Computed values

PBEsol Born charges run on Si(100)-(2×1), with one H on each dimer atom, cell's unreacted Si-H bonds (4, held in place) around the step Si-H* + RuCp2 → Si-Ru(C5H5)* + CpH, 1.2 nm² cell (remark: not checked against measurements; rough, from few k-points) finished: ΣI_IR of their stretches (before the step, E ∥ surface normal) = 54 km/mol